Crystal & Space group & System & Theory & Remark & Result \\
\hline
HCl (hydrogen chloride) & Pnma & at 6 GPa & HSE06+D3 & doubtful: two programs disagree under rev-vdW-DF2 & nearest-neighbor distance averaged over all atoms 1.305 angstrom; shortest Cl–X distance (X in the first shell) 1.305 angstrom; maximum distance from Cl to its first-shell neighbors 1.305 angstrom \\
Al1 Nb3 Ru4 & R3̄m & on the lattice of Nb3Ru4In & DFT (PBEsol) & - & nearest-neighbor distance averaged over all atoms 2.685 angstrom; average distance from the Al site to its 14 nearest neighbors 2.887 angstrom \\